Calculated properties

Compound & Space group & System & Functional & Result \\
\hline
triclinic AgAlGeSeS$_3$ & P1 & - & WC & average volume per atom 22.3 Å³ per atom \\
tetragonal HfTa$_2$Ru$_3$ & P4/mmm & keeping the HfZr$_2$Ru$_3$ lattice & r²SCAN & (ρλ)_c 16.94 10⁻¹⁶ Ω m² \\
monoclinic Ga$_3$PAsSb & Cm & - & r²SCANh & calculated band-gap energy 0.57 eV \\
tetragonal BaNiSn$_3$ & I4mm & biaxially strained by +1% in the (001) plane & r²SCAN & lowest zone-center optical phonon frequency (negative if imaginary) 76.57 cm⁻¹ \\
tetragonal Zr$_2$InAl & I$\bar{4}$m2 & - & HISS+SOC & calculated band-gap energy 0.00 eV \\
rhombohedral Cd$_2$Fe$_3$Si & R$\bar{3}$m & (0001) biaxial strain, ε$_∥$ = +2.4%, ε$_⊥$ = 0 & r²SCAN & net magnetization 1.28 μ_B/atom \\
rhombohedral Al$_3$GaS$_3$Se$_3$ & R3 & - & HSE & ΔH$_f$ -0.90 eV/atom \\
La4In3Ga & R-3m & - & r²SCAN & ΔH$_f$ -0.63 eV/atom \\